YPd4Sn (C2/m) by DFT-r2SCAN → Y 4d projected DOS at the Fermi level (states/eV per Y atom) 0.38, Pd 4d projected DOS at the Fermi level (states/eV per Pd atom) 0.19, Sn 5s projected DOS at the Fermi level (states/eV per Sn atom) 0.091, Sn 5p projected DOS at the Fermi level (states/eV per Sn atom) 0.52
YAu4Zn (C2/m) by DFT-r2SCAN → Y 4d projected DOS at the Fermi level (states/eV per Y atom) 0.73, Au 5d projected DOS at the Fermi level (states/eV per Au atom) 0.063, Zn 3d projected DOS at the Fermi level (states/eV per Zn atom) 0.008
FrAuTl2 (Cmcm) by DFT-r2SCAN → Au 5d projected DOS at the Fermi level (states/eV per Au atom) 0.11, Tl 6s projected DOS at the Fermi level (states/eV per Tl atom) 0.077, Tl 6p projected DOS at the Fermi level (states/eV per Tl atom) 1.05
Sr2CoCuN (P4/mmm) by DFT-r2SCAN → Sr 4d projected DOS at the Fermi level (states/eV per Sr atom) 0.56, Co 3d projected DOS at the Fermi level (states/eV per Co atom) 0.51, Cu 3d projected DOS at the Fermi level (states/eV per Cu atom) 0.040, N 2p projected DOS at the Fermi level (states/eV per N atom) 0.086
La2Rh5Zn2Sn (P4/mbm) by DFT-r2SCAN → La 5d projected DOS at the Fermi level (states/eV per La atom) 0.30, La 4f projected DOS at the Fermi level (states/eV per La atom) 0.046, Rh 4d projected DOS at the Fermi level (states/eV per Rh atom) 0.45, Zn 3d projected DOS at the Fermi level (states/eV per Zn atom) 0.010, Sn 5s projected DOS at the Fermi level (states/eV per Sn atom) 0.054, Sn 5p projected DOS at the Fermi level (states/eV per Sn atom) 0.43
Zr6RhS2 (Pnnm) by DFT-r2SCAN → Zr 4d projected DOS at the Fermi level (states/eV per Zr atom) 0.86, Rh 4d projected DOS at the Fermi level (states/eV per Rh atom) 0.36, S 3p projected DOS at the Fermi level (states/eV per S atom) 0.069
ZrW5Mo6 (Immm) by DFT-r2SCAN → Zr 4d projected DOS at the Fermi level (states/eV per Zr atom) 0.20, W 5d projected DOS at the Fermi level (states/eV per W atom) 0.25, Mo 4d projected DOS at the Fermi level (states/eV per Mo atom) 0.46
Sr2Ni15Zn2 (R-3m) by DFT-r2SCAN → Sr 4d projected DOS at the Fermi level (states/eV per Sr atom) 0.22, Ni 3d projected DOS at the Fermi level (states/eV per Ni atom) 1.09, Zn 3d projected DOS at the Fermi level (states/eV per Zn atom) 0.013
Sr2Ag4AuZn3 (P-4m2) by DFT-r2SCAN → Sr 4d projected DOS at the Fermi level (states/eV per Sr atom) 0.60, Ag 4d projected DOS at the Fermi level (states/eV per Ag atom) 0.039, Au 5d projected DOS at the Fermi level (states/eV per Au atom) 0.060, Zn 3d projected DOS at the Fermi level (states/eV per Zn atom) 0.005
FeCu3Zn4 (P4/mmm) by DFT-r2SCAN → Fe 3d projected DOS at the Fermi level (states/eV per Fe atom) 0.75, Cu 3d projected DOS at the Fermi level (states/eV per Cu atom) 0.070, Zn 3d projected DOS at the Fermi level (states/eV per Zn atom) 0.008
MgIn(BO3)2 (R-3) by DFT-r2SCAN → In 5s projected DOS at the Fermi level (states/eV per In atom) 0.007, In 5p projected DOS at the Fermi level (states/eV per In atom) 0.014, B 2p projected DOS at the Fermi level (states/eV per B atom) 0.016, O 2p projected DOS at the Fermi level (states/eV per O atom) 0.49
Sc6C2Bi3 (I4/mmm) by DFT-r2SCAN → Sc 3d projected DOS at the Fermi level (states/eV per Sc atom) 0.56, C 2p projected DOS at the Fermi level (states/eV per C atom) 0.072, Bi 6s projected DOS at the Fermi level (states/eV per Bi atom) 0.008, Bi 6p projected DOS at the Fermi level (states/eV per Bi atom) 0.084
Nb2Ir2Au (P4/mbm) by DFT-r2SCAN → Nb 4d projected DOS at the Fermi level (states/eV per Nb atom) 0.89, Ir 5d projected DOS at the Fermi level (states/eV per Ir atom) 0.38, Au 5d projected DOS at the Fermi level (states/eV per Au atom) 0.15
TiRh5Si (P4/mmm) by DFT-r2SCAN → Ti 3d projected DOS at the Fermi level (states/eV per Ti atom) 0.62, Rh 4d projected DOS at the Fermi level (states/eV per Rh atom) 0.68, Si 3p projected DOS at the Fermi level (states/eV per Si atom) 0.26
GdMg (P4/mmm) by DFT-r2SCAN → Gd 5d projected DOS at the Fermi level (states/eV per Gd atom) 1.13, Gd 4f projected DOS at the Fermi level (states/eV per Gd atom) 0.021
Y2Pd3AuAl4 (P-4m2) by DFT-r2SCAN → Y 4d projected DOS at the Fermi level (states/eV per Y atom) 1.05, Pd 4d projected DOS at the Fermi level (states/eV per Pd atom) 0.23, Au 5d projected DOS at the Fermi level (states/eV per Au atom) 0.12, Al 3p projected DOS at the Fermi level (states/eV per Al atom) 0.58